Calculated properties

PBEsol + a Boltzmann size-effect model gives Au3Cd (Pm-3m) (grain-boundary-free, perfectly rough surfaces (p = 0), orientationally averaged) (remark: not checked against measurements; its bulk resistivity comes from a calculation that missed its lab check) a thin-film resistivity at 295 K (5 nm thick) of 13.7 μΩ cm, a thin-film resistivity at 295 K (10 nm thick) of 9.85 μΩ cm, a thin-film resistivity at 295 K (20 nm thick) of 7.73 μΩ cm and a thin-film resistivity at 295 K (50 nm thick) of 6.42 μΩ cm.
DFT (r2SCAN) predicts that Ge-alloyed polar Pca2₁ Hf0.25Zr0.75O2 with Ge on 6.25% of cation sites (fully relaxed Zr23Hf7Ge2O64 supercell, one special quasi-random structure) (remark: not checked against measurements) has a mean optical permittivity of 4.90.
DFT (r2SCAN) gives an In atom (bonded to 5 O and 1 H; to 5 O without the defect; 2.24 Å from the defect) at an O vacancy holding one H (charge -1; as H on metal; the missing O was bonded to 2 Ga and 1 Zn; nearest metals In at 2.0 Å, In at 2.1 Å, In at 2.4 Å, Ga at 2.8 Å and Ga at 3.5 Å) in glassy InGaZnO4 (remark: not checked against measurements; a learned potential made the glass; it may ionize in a larger cell; metals trap two of the electrons, and in HSE06 such forms are almost never as stable as charge +1; without the cell's charged background, about 0.2 eV higher per unit of positive charge; with the core hole its sign may differ) an initial-state In 1s binding-energy shift (relative to its element's mean in the defect-free film) of -0.06 eV and an initial-state In 1s binding-energy shift (relative to the same atom without the defect) of -0.47 eV.
LAK predicts that B2 ScRu (Pm-3m) (r2SCAN structure) has a ballistic conductance per area (across the (001) plane) of 1.00 ×10¹⁵ S/m², a ballistic conductance per area (across the (110) plane) of 1.14 ×10¹⁵ S/m² and a ballistic conductance per area (across the (111) plane) of 1.19 ×10¹⁵ S/m².